| crystal | space group | case | functional | remark | result |
|---|---|---|---|---|---|
| β-Si3N4 | P63/m | interstitial H, net spin 0 μB at charge +1 and 1 μB at charge 0, in a metastable form at charge 0 | HSE | one charge is never the lowest (negative U) | mass-weighted displacement ΔQ between the charge states (+1/0) 2.01 amu^½ Å; largest displacement of an atom between the charge states (+1/0) 0.18 Å |
| baddeleyite-type HfO₂ | - | fluorine replacing oxygen neighboring an oxygen-site vacancy, 4-fold Hf-coordinated O site (mean distance 2.20 Å) and 3-fold Hf-coordinated O site (mean distance 2.08 Å), total magnetic moment 1 μB for q = 0 and 0 μB for q = -1 | DD-r2SCAN | - | mass-weighted displacement ΔQ between the charge states (0/-1) 2.16 amu^½ Å; largest displacement of an atom between the charge states (0/-1) 0.09 Å |